First-principles data

When the reaction Ir(MeCp)(chd)(g) + 12 H2O(g) → Ir(s) + C6H6(g) + 6 CO2(g) + 33/2 H2(g) (chd: 1,3-cyclohexadiene) is calculated with rev-vdW-DF2 (remark: this method missed its lab check, putting depositions too far uphill), the reaction energy from total electronic energies is 4.69 eV, the free energy of reaction, ΔGr, at 200 °C and a partial pressure of 1 bar for each gas is -3.74 eV, the free energy of reaction, ΔGr, at 300 °C and a partial pressure of 1 bar for each gas is -4.89 eV and the free energy of reaction, ΔGr, at 400 °C and a partial pressure of 1 bar for each gas is -6.08 eV.

We ran r2SCAN+rVV10 on polar orthorhombic (Pca21) ZrO2 with Gd on 12.5% of the cation sites and compensating vacancies on 3.12% of the O sites (clamped to the polar phase's (001) plane at -2% biaxial strain, in its own lowest orientation, one quasi-random Zr28Gd4O62 cell) (remark: not checked against measurements) and found that its total energy referenced to the monoclinic film is -8.8 meV per formula unit.

When interstitially incorporated C close to where the Al₂O₃ film meets the 4H-SiC(0001) substrate (0.7 Å into the amorphous Al2O3 from interface 1, the Si face, (0001), of 4H-SiC against Al2O3, bonded to 1 C + 3 Si at charge +2, bonded to 4 Si at charge -2) is calculated with r2SCAN (remark: one site in one model; a metastable level in HSE06; includes a wider rearrangement of the stack; the defect moves or rebonds away from this site; not converged with the cell's size; the same calculation in HSE06 missed its lab check), the 0/-1 CTL referenced to the 4H-SiC VBM is 1.47 eV and the -1/-2 CTL referenced to the 4H-SiC VBM is 0.65 eV.

When Pr:HfO₂ in the antipolar Pbca phase, 6.25 cation% Pr, with compensating V_O on 1.56% of O sites (σ = 0, single SQS configuration, Hf₃₀Pr₂O₆₃) is calculated with r2SCAN+rVV10 (remark: not checked against measurements), the shortest edge length of the pseudo-cubic unit cell is 5.035 angstrom, the middle pseudocubic lattice parameter is 5.087 angstrom and the long-axis lattice parameter of the pseudocubic cell is 5.246 angstrom.